DFT results

We ran DFT-HSE06 on a neutral Cu interstitial in Ba2SbVO6 (P4/mmm) (30-atom cell) and found that its cell spin magnetic moment is 5.16 Bohr magnetons and its largest atomic spin magnetic moment is 1.460 Bohr magnetons.
We ran DFT-r2SCAN on F substituting for O (site 1 of 2) in LiMnNbO4 (P4322) (1 in 16) and found that its cell spin magnetic moment is 19 Bohr magnetons and its largest atomic spin magnetic moment is 4.477 Bohr magnetons.
When a neutral nitrogen-site vacancy (next to 1 Al, 2 In and 1 Sc) in monoclinic ScInAl₂N₄ (scandium indium aluminum nitride) (Pm, #6) (32-site supercell) is calculated with DFT-PBE (remark: doubtful: the moment doesn't fit the electron count, so bands are partly filled on this k-mesh), the cell spin magnetic moment is 0.776 Bohr magnetons and the largest atomic spin magnetic moment is 0.059 Bohr magnetons.
We ran DFT-PBE on a neutral Cd vacancy (site 1 of 4) in Cd4Hg2S5Te (P1) (24-atom cell) and found that its cell spin magnetic moment is 0.080 Bohr magnetons and its largest atomic spin magnetic moment is 0.008 Bohr magnetons.
When a neutral P-on-Al antisite (next to 4 P) in GaAl5AsP5 (Pmm2) (24-atom cell) is calculated with DFT-r2SCAN (remark: doubtful), the cell spin magnetic moment is 0.083 Bohr magnetons.
When scandium replacing hafnium in tetragonal HfZrO₄ (hafnium zirconium oxide) (I4̄m2, #119) (1/5 substitution) is calculated with DFT-r2SCAN, the cell spin magnetic moment is 1 Bohr magnetons and the largest atomic spin magnetic moment is 0.110 Bohr magnetons.
When nitrogen replacing oxygen in hexagonal LiO (P6₃/mmc, #194) (1/16 substitution) is calculated with DFT-PBE, the cell spin magnetic moment is 1.001 Bohr magnetons and the largest atomic spin magnetic moment is 0.427 Bohr magnetons.
When germanium replacing aluminum in trigonal AlSb (aluminum antimonide) (P3m1, #156) (1/18 substitution) is calculated with HSE06+D3(BJ) (remark: doubtful), the cell spin magnetic moment is 1 Bohr magnetons.
When carbon replacing nitrogen (site 2 of 3) in orthorhombic YAl₇N₈ (yttrium aluminum nitride) (Cmmm, #65) (12.5% C substitution) is calculated with DFT-PBE (remark: doubtful: the moment doesn't fit the electron count, so bands are partly filled on this k-mesh), the cell spin magnetic moment is 0.544 Bohr magnetons and the largest atomic spin magnetic moment is 0.171 Bohr magnetons.
We ran revPBE on iron replacing zinc in tetragonal MgZnO₂ (magnesium zinc oxide) (P4̄m2, #115) (1/8 substitution) and found that its cell spin magnetic moment is 4.074 Bohr magnetons and its largest atomic spin magnetic moment is 3.635 Bohr magnetons.
When bismuth replacing selenium in a sheet of WSSe (14.3% Bi substitution) is calculated with DFT-r2SCAN, the cell spin magnetic moment is 1 Bohr magnetons and the largest atomic spin magnetic moment is 0.144 Bohr magnetons.
We ran DFT (LDA) on tin replacing aluminum (site 2 of 3) in rhombohedral CrAl₃O₆ (chromium aluminum oxide) (R3, #146) (1/12 substitution) and found that its cell spin magnetic moment is 13 Bohr magnetons and its largest atomic spin magnetic moment is 3.251 Bohr magnetons.
When selenium replacing chlorine (next to 6 K) in trigonal K₂NaCl₃ (potassium sodium chloride) (P3̄m1, #164) (biaxial ε_∥ = +1.5% in (0001) ({111} in cubic indices), 16.7% Se) is calculated with DFT-PBEsol, the cell spin magnetic moment is 1 Bohr magnetons and the largest atomic spin magnetic moment is 0.412 Bohr magnetons.
When a neutral In vacancy in Sc3InN4 (Pm-3m) (32-atom cell) is calculated with DFT-PBE (remark: doubtful), the cell spin magnetic moment is 0.333 Bohr magnetons and the largest atomic spin magnetic moment is 0.043 Bohr magnetons.
When indium replacing lead (next to 6 Te) in trigonal Pb₂MgSeTe₂ (P3m1, #156) (1/8 substitution) is calculated with DFT-PBE (remark: doubtful: the moment doesn't fit the electron count, so bands are partly filled on this k-mesh), the cell spin magnetic moment is 0.831 Bohr magnetons and the largest atomic spin magnetic moment is 0.187 Bohr magnetons.
When the neutral oxygen interstitial in monoclinic KFeCl₄ (potassium iron chloride) (P2₁/c, #14) (24-site supercell) is calculated with DFT-PBEsol, the cell spin magnetic moment is 20 Bohr magnetons and the largest atomic spin magnetic moment is 3.721 Bohr magnetons.